{"formula": "amorphous InGaZnO4 (cooled at 3 K/ps)", "case": "11 O atoms (those within 4 Å of the defect) at an O vacancy (charge +2; the missing O was bonded to 2 In and 1 Ga; nearest metals In at 2.5 Å, In at 2.6 Å, Ga at 2.6 Å, Ga at 3.2 Å and Zn at 3.2 Å)", "xc": "r²SCAN", "remark": "not checked against measurements; a learned potential made the glass; without the cell's charged background, about 0.2 eV higher per unit of positive charge", "mean initial-state chemical shift in O 1s binding energy with respect to the same sites in the defect-free host [eV]": 0.09}